According to r2SCAN, RhPdAgSn in F-43m has a Rh 4d orbital occupancy per atom of 8.6, a barycentre of the filled part of the Rh 4d band referenced to the Fermi energy of -2.20 eV, a Pd 4d orbital occupancy per atom of 9.4, a barycentre of the filled part of the Pd 4d band referenced to the Fermi energy of -3.27 eV, an Ag 4d orbital occupancy per atom of 9.8 and a barycentre of the filled part of the Ag 4d band referenced to the Fermi energy of -4.91 eV.
According to r2SCAN, Li3AlAs2 in Ibam has an Al 3p orbital occupancy per atom of 2.0, an As 4s orbital occupancy per atom of 1.6, a VBM-referenced center of mass of the occupied As 4s partial DOS of -10.06 eV, an As 4p orbital occupancy per atom of 4.4 and a VBM-referenced center of mass of the occupied As 4p partial DOS of -2.02 eV.
According to r2SCAN, CuInTeO6 in P42nm has a Te 5s orbital occupancy per atom of 0.7, a VBM-referenced center of mass of the occupied Te 5s partial DOS of -9.77 eV, a Te 5p orbital occupancy per atom of 1.2, a VBM-referenced center of mass of the occupied Te 5p partial DOS of -5.58 eV, an O 2p orbital occupancy per atom of 5.0 and a VBM-referenced center of mass of the occupied O 2p partial DOS of -2.71 eV.
According to r2SCAN, Ba2GeS3F2 in Pnma has a S 3p orbital occupancy per atom of 4.8, a VBM-referenced center of mass of the occupied S 3p partial DOS of -1.42 eV, a F 2p orbital occupancy per atom of 5.8 and a VBM-referenced center of mass of the occupied F 2p partial DOS of -3.58 eV.
According to r2SCAN, Mg3In3Ga2 in C2/m has a Ga 4p orbital occupancy per atom of 2.2 and a barycentre of the filled part of the Ga 4p band referenced to the Fermi energy of -3.57 eV.
According to r2SCAN, SrYIO6 in P-31c has an Y 4d orbital occupancy per atom of 1.1, a VBM-referenced center of mass of the occupied Y 4d partial DOS of -2.40 eV, an I 5p orbital occupancy per atom of 1.4, a VBM-referenced center of mass of the occupied I 5p partial DOS of -5.62 eV, an O 2p orbital occupancy per atom of 5.0 and a VBM-referenced center of mass of the occupied O 2p partial DOS of -1.84 eV.
According to r2SCAN+rVV10, CsRbSe in Pnma has a Cs 5p orbital occupancy per atom of 6.0, a VBM-referenced center of mass of the occupied Cs 5p partial DOS of -8.52 eV, a Rb 4p orbital occupancy per atom of 6.0, a VBM-referenced center of mass of the occupied Rb 4p partial DOS of -10.87 eV, a Se 4p orbital occupancy per atom of 5.4 and a VBM-referenced center of mass of the occupied Se 4p partial DOS of -0.37 eV.
At the r2SCAN level, Sc3GeTe2 in Fddd shows a Te 5s orbital occupancy per atom of 1.7, a barycentre of the filled part of the Te 5s band referenced to the Fermi energy of -12.47 eV, a Te 5p orbital occupancy per atom of 4.7 and a barycentre of the filled part of the Te 5p band referenced to the Fermi energy of -4.11 eV.
At the r2SCAN level, TiV6Ga in Amm2 shows a Ga 4p orbital occupancy per atom of 2.9 and a barycentre of the filled part of the Ga 4p band referenced to the Fermi energy of -2.82 eV.
At the r2SCAN+rVV10 level, Cu2CdSiTe2Se2 in Fmm2 shows a Cu 3d orbital occupancy per atom of 9.8, a VBM-referenced center of mass of the occupied Cu 3d partial DOS of -2.12 eV, a Cd 4d orbital occupancy per atom of 10, a VBM-referenced center of mass of the occupied Cd 4d partial DOS of -9.13 eV, a Si 3p orbital occupancy per atom of 2.4 and a Te 5s orbital occupancy per atom of 1.8.
According to r2SCAN, BaMg2PtAg in I4mm has a Ba 5p orbital occupancy per atom of 6.0, a barycentre of the filled part of the Ba 5p band referenced to the Fermi energy of -13.79 eV, a Pt 5d orbital occupancy per atom of 9.5, a barycentre of the filled part of the Pt 5d band referenced to the Fermi energy of -2.99 eV, an Ag 4d orbital occupancy per atom of 9.9 and a barycentre of the filled part of the Ag 4d band referenced to the Fermi energy of -5.26 eV.
According to r2SCAN, Sr2Mg5Ga3 in Cmc21 has a Ga 4s orbital occupancy per atom of 1.7, a barycentre of the filled part of the Ga 4s band referenced to the Fermi energy of -6.03 eV, a Ga 4p orbital occupancy per atom of 3.7 and a barycentre of the filled part of the Ga 4p band referenced to the Fermi energy of -1.61 eV.
At the r2SCAN level, TlMn(SeO4)2 in C2/m shows a Tl 6s orbital occupancy per atom of 2.0, a VBM-referenced center of mass of the occupied Tl 6s partial DOS of -2.74 eV, a Tl 6p orbital occupancy per atom of 0.4, a VBM-referenced center of mass of the occupied Tl 6p partial DOS of -3.66 eV, a Mn 3d orbital occupancy per atom of 4.9 and a VBM-referenced center of mass of the occupied Mn 3d partial DOS of -3.08 eV.
At the r2SCAN+rVV10 level, C4H4N2OS in P21/c shows a N 2p orbital occupancy per atom of 3.3, a VBM-referenced center of mass of the occupied N 2p partial DOS of -6.09 eV, a S 3p orbital occupancy per atom of 4.4 and a VBM-referenced center of mass of the occupied S 3p partial DOS of -1.15 eV.
According to r2SCAN, Y5Ru4Si14 in P21/c has an Y 4d orbital occupancy per atom of 2.2, a barycentre of the filled part of the Y 4d band referenced to the Fermi energy of -2.81 eV, a Ru 4d orbital occupancy per atom of 7.5, a barycentre of the filled part of the Ru 4d band referenced to the Fermi energy of -2.80 eV, a Si 3p orbital occupancy per atom of 2.8 and a barycentre of the filled part of the Si 3p band referenced to the Fermi energy of -3.47 eV.
At the r2SCAN+rVV10 level, carbon (C) in P63/mmc shows a C 2p orbital occupancy per atom of 2.9 and a barycentre of the filled part of the C 2p band referenced to the Fermi energy of -7.13 eV.